Calculated properties

PBE+U gives Sr3Mn10O17 in R-3m a largest spin moment on one atom of 4.480 μB. SevenNet-l3i5 (machine-learned potential) gives Zr2WTiSi4 in Pm (-2.4% uniaxial strain along [100], other dimensions held) an energy relative to the unstrained cell of 8.774 meV/atom and a uniaxial stress, positive in tension of -7.575 GPa.